First-principles data

reaction RuO(cymene)* → RuO* + cymene* on Ru(10-15), cymene: p-cymene by harmonic transition-state theory on r2SCAN+rVV10//rev-vdW-DF2 (remark: the same calculation in rev-vdW-DF2 missed its lab check on barriers; a bond is so stretched that an adsorbate may be little more than its pieces) => log10 k_fwd (s⁻¹) at 400 °C 10.8
surface reaction RhCl(CO)2_ads → Rh(CO)2_ads + Cl_ads on single-crystal Rh(100) by harmonic transition-state theory on optB88-vdW//rev-vdW-DF2 (remark: the same calculation in rev-vdW-DF2 missed its lab check on barriers; it probably has a faster way to split) => log10 k_fwd (s⁻¹) at 200 °C 11.4, log10 k_fwd (s⁻¹) at 300 °C 11.5, log10 k_fwd (s⁻¹) at 400 °C 11.7, log10 of the reverse rate constant in s⁻¹ at 300 °C, per site at unit coverages 7.6, log10 of the reactive sticking coefficient at 300 °C 0.0
reaction Ir(MeCp)(cod)* → Ir(cod)* + (MeCp)* on Ir(211) precovered with 1.1 (MeCp) per nm², 1.82 nm² cell, cod: 1,5-cyclooctadiene by harmonic transition-state theory on RPBE//rev-vdW-DF2 (remark: an adsorbate's ring lies on the surface, and has nearly left its metal; may be too fast, as any rise to the separated fragments isn't counted) => log10 k_fwd (s⁻¹) at 200 °C 9.0, log10 k_fwd (s⁻¹) at 300 °C 9.7, log10 k_fwd (s⁻¹) at 400 °C 10.2
Al(CH3)2ClF(a) → Al(CH3)ClF(a) + CH3(a), RuAl(110), Al/Ru termination by harmonic transition-state theory on optB88-vdW//rev-vdW-DF2 (remark: the same calculation in rev-vdW-DF2 missed its lab check on barriers; an adsorbate has partly split; the barrier may be too low, as DFT didn't follow the whole path) => log10 k_fwd (s⁻¹) at 200 °C 11.1, log10 k_fwd (s⁻¹) at 300 °C 11.5, log10 k_fwd (s⁻¹) at 400 °C 11.7
elementary step MoO2I2* → MoOI2* + O* on Zn-covered Mo(110) with 14.3 preadsorbed Zn atoms per nm², 1.12 nm² cell by harmonic transition-state theory on r2SCAN+rVV10//rev-vdW-DF2 (remark: the same calculation in rev-vdW-DF2 missed its lab check on clean surfaces' barriers; an adsorbed state may be short-lived; it may split as it lands; DFT didn't follow the whole path; may be too fast, as any rise to the separated fragments isn't counted) => log10 k_fwd (s⁻¹) at 200 °C -0.3, log10 k_fwd (s⁻¹) at 300 °C 1.9, log10 k_fwd (s⁻¹) at 400 °C 3.5
surface reaction CCCC(CF)O* → CCCC(C)O* + F* over η2-CuAl(001) (Al/Cu termination, b < c < a setting) by harmonic transition-state theory on r2SCAN+rVV10//rev-vdW-DF2 (remark: the same calculation in rev-vdW-DF2 missed its lab check on barriers; the surface itself rearranges) => log10 k_fwd (s⁻¹) at 200 °C 12.3, log10 k_fwd (s⁻¹) at 300 °C 12.5, log10 k_fwd (s⁻¹) at 400 °C 12.7, log10 of the reverse rate constant in s⁻¹ at 300 °C, per site at unit coverages -8.1
the reaction SiHI3* → SiHI2* + I* on Co/Si-terminated CoSi2(110) by harmonic transition-state theory on rev-vdW-DF2 (remark: this method missed its lab check on barriers; an earlier saddle may be higher; it probably has a faster way to split; no saddle, and the path may rise further) => log10 k_fwd (s⁻¹) at 200 °C 11.0, log10 k_fwd (s⁻¹) at 300 °C 11.3, log10 k_fwd (s⁻¹) at 400 °C 11.5, log10 of the reverse rate constant in s⁻¹ at 300 °C, per site at unit coverages -0.8, log10 of the reactive sticking coefficient at 300 °C 0.0
reaction Ni(PF3)4* → Ni(PF3)3* + PF3* on the Al/Ni termination of NiAl(110) precovered by PF3 at 1.8 per nm², 1.64 nm² cell by harmonic transition-state theory on r2SCAN+rVV10//rev-vdW-DF2 (remark: the same calculation in rev-vdW-DF2 missed its lab check on clean surfaces' barriers; may be too fast, as any rise to the separated fragments isn't counted) => log10 k_fwd (s⁻¹) at 200 °C -2.2, log10 k_fwd (s⁻¹) at 300 °C 0.7, log10 k_fwd (s⁻¹) at 400 °C 2.7, log10 of the unblocked reaction probability per gas-surface encounter at 300 °C (no blocking by the layer) -10.9